formula	space group	functional	volume per atom [Å^3/atom]
Ti<sub>6</sub>N<sub>5</sub>	P6<sub>3</sub>/mcm	r2SCAN	10.4
Sc<sub>5</sub>Se<sub>2</sub>S<sub>6</sub>	P4<sub>3</sub>32	r²SCAN+rVV10	21.8